DFT results

SnGe2Si13 (P-42m, tetragonal) by r²SCAN => computed widest gap near the Fermi level 0.502 eV, computed gap between filled and empty levels 0.502 eV
CaWO4 (I41/a, tetragonal), hafnium atom occupying a calcium lattice site (HfCa), 25% Hf doping by r²SCAN (remark: doubtful: the moment doesn't fit the electron count, so bands are partly filled on this k-mesh) => computed widest gap near the Fermi level 3.147 eV, computed gap between filled and empty levels 0.000 eV